r2SCAN0 predicts that P2Rb2Si in Ibam has a calculated smallest valence-to-conduction band gap at the same k-point of 3.436 eV.